Computed values

A (01-18)-oriented surface of rhombohedral ordered In0.5Ga0.5As0.5P0.5 (R3m) was studied in r2SCAN, where its E_surf equals 0.61 J m⁻².

ScInN2 (Pmc21) was studied in HSE06, where its theoretical Eg^dir equals 3.30 eV, its ρ equals 5.25 g/cc and its energy above the convex hull of competing phases equals 182 meV/atom.

Within r2SCAN, a (001)-oriented surface of monoclinic Lu11Y12PdO24(O2)12 (Cm) is found to have an E_surf of 1.01 J m⁻².

Within r2SCAN+rVV10, a (010)-oriented surface of orthorhombic Hf2B3 (Cmcm) is found to have an E_surf of 2.51 J m⁻².